First-principles data

native oxide of tungsten, modeled as amorphous WO3 with 4.1 OH per nm², bis(ethylcyclopentadienyl)ruthenium adsorbed on a full inhibitor layer of butylphosphonic acid (bound by BuPO3H2 + OH* → PC4H10O3* + H2O; 1.4 per nm²), cell footprint 1.46 nm²
functional: optB88-vdW//r2SCAN+rVV10
remark: not checked against measurements; its electronic state is in doubt; one patch of a glass that a learned potential made
energy change on adsorption of the intact molecule (negative if bound): -1.23 eV

TiN(111) ending in a complete oxygen layer at the would-be nitrogen sites, with every third O atom bonded to H, tetrakis(dimethylamido)zirconium adsorbed, cell footprint 0.93 nm²
functional: rev-vdW-DF2//r2SCAN+rVV10
remark: not checked against measurements; a lower, reacted state exists
energy change on adsorption of the intact molecule (negative if bound): -0.55 eV

amorphous SiO2 with 4.1 OH per nm², TiCl4 adsorbed on a full inhibitor layer of bis(dimethylamino)dimethylsilane (bound by SiMe2(NMe2)2 + H* → SiC4H12N* + C2H7N; 2.1 per nm²), less one molecule per cell,, 1.45 nm² cell
functional: r2SCAN+rVV10
remark: not checked against measurements; one patch of a glass that a learned potential made; the reference layer relaxed to a lower form; the slab has a lower form
energy change on adsorption of the intact molecule (negative if bound): -0.55 eV

OH-terminated amorphous Al2O3 (7.2 OH nm⁻²), tricarbonyl(trimethylenemethane)ruthenium adsorbed on a full inhibitor layer of butylphosphonic acid (bound by BuPO3H2 + OH* → PC4H10O3* + H2O; 5.4 per nm²), less one molecule per cell,, cell footprint 1.11 nm²
functional: r2SCAN+rVV10
remark: not checked against measurements; one patch of a glass that a learned potential made; the reference layer relaxed to a lower form; the slab has a lower form
energy change on adsorption of the intact molecule (negative if bound): -0.60 eV